A vacancy of Si next to interstitial F in diamond cubic Si in Fd-3m (charge -1, spin 1, about C3v symmetry, nucleus: Si with 4 Si at 2.35 to 2.36 Å, 3.89 Å from the atom with the most spin, mean of 3 alike) was studied in HSE06 (remark: the isotropic part lacks core polarization), where its smallest-magnitude principal value of the ²⁹Si hyperfine tensor equals -10.6 MHz, its median-magnitude eigenvalue of A(²⁹Si) equals -11.0 MHz and its largest-magnitude principal value of the ²⁹Si hyperfine tensor equals -15.5 MHz.